First-principles data

- amorphous GaZnO_x (Ga/Zn = 2/1), O atom (bonded to 3 Ga at 1.84 to 1.91 Å), quenched, defect-free, sample ID 3: LAK on r2SCAN geometries (remark: such values missed their lab check; a learned potential made the glass) ¹⁷O NMR quadrupolar coupling parameter C_Q 4.49 MHz
- non-crystalline In–Ga–Zn oxide with [In]:[Ga]:[Zn] = 2:3:1, O atom (bonded to 1 Ga and 2 Zn at 1.83 to 1.98 Å), quenched, defect-free, sample ID 8: LAK on r2SCAN geometries (remark: such values missed their lab check; a learned potential made the glass) ¹⁷O NMR quadrupolar coupling parameter C_Q 3.46 MHz
- amorphous In-Ga-Zn oxide (In:Ga:Zn = 1:3:2), O atom (bonded to 1 In and 2 Ga; 2.96 Å from the defect) at an O vacancy holding one H (charge -1; as H on metal; the missing O was bonded to 2 Ga and 1 Zn; nearest metals Ga at 1.6 Å, Zn at 1.7 Å, Ga at 1.9 Å, Ga at 2.9 Å and Zn at 3.4 Å): LAK on r2SCAN geometries (remark: such values missed their lab check; a learned potential made the glass; it may ionize in a larger cell; metals trap two of the electrons, and in HSE06 such forms are almost never as stable as charge +1) ¹⁷O NMR quadrupolar coupling parameter C_Q 4.25 MHz
- amorphous InZnO_x (In/Zn = 1/2), O atom (bonded to 2 In and 2 Zn at 1.97 to 2.19 Å), quenched, defect-free, sample ID 3: LAK on r2SCAN geometries (remark: such values missed their lab check; a learned potential made the glass) ¹⁷O NMR quadrupolar coupling parameter C_Q 3.11 MHz